Calculated properties

## amorphous Si47H34C19 at 2.219 g/cm³
r2SCAN results
remark: a learned potential made the glass
static relative permittivity ε_r: 9.64

## amorphous Hf52Si37Ta11 oxide
r2SCAN with HSE06's shift results
remark: a learned potential made the glass
theoretical Tauc optical gap: 5.50 eV
index of refraction at 633 nm: 1.850